Calculated properties

formula	system	functional	remark	result
amorphous SiO2 with 4.1 OH/nm², functionalized by O-H* + MoOF4 → O-MoOF3* + HF	H2 adsorbed, slab cell with a surface area of 1.45 nm²	rev-vdW-DF2//r2SCAN+rVV10	not checked against measurements; one patch of a glass that a learned potential made; the slab has a lower form	adsorption energy of the intact molecule, negative when bound -0.11 eV
a 7-layer stack of WSe2 in AbA BcB CaC AbA BcB CaC AbA stacking	sites lettered from the bottom, anions in capitals	rev-vdW-DF2	not checked against measurements	cell parameter a (kept at the isolated-layer value) 3.299 Å; interlayer E_bind (per interface) 22.51 meV Å⁻²; electrostatic potential difference (vacuum above minus vacuum below) -323.4 mV; 2D polarization Pz (+z upward, normal to the layers) -2.863 pC/m